DFT results

| formula | case | method | remark | result |
|---|---|---|---|---|
| loss of one H atom from adsorbed NH₃ to the Ir(111) surface, leaving NH₂* and H*, at an oxygen precoverage of 9.7 atoms per nm² | lateral cell area: 1.03 nm² | optB88-vdW//rev-vdW-DF2 | not checked against measurements; the layer rearranges into a higher form than its reference, and a lower one may exist; the search may have missed a lower arrangement of the layer | ΔE_r (each adsorbed species calculated separately) 1.57 eV |
| aqueous Si-F hydrolysis on post-halogen-etch Si (Si(SiH₃)₃-F cluster) with H₃O⁺ as the acid | microsolvated by 2 additional H2O, c(etchant) = 1 mol/L, direct path without an adduct | r2SCAN-D4/SMD//B3LYP-D4 | this method missed its lab check; probably too high, as the hydronium must stay beside the bond | Gibbs free energy of association of the separated reactants into the reactant complex at 25 °C 32.6 kJ/mol; Gibbs free energy of the transition state (Si–O formation, Si–F cleavage and H transfer) relative to the separated reactants at 25 °C 81.8 kJ/mol; Gibbs free energy of the product complex relative to the separated reactants at 25 °C 62.8 kJ/mol |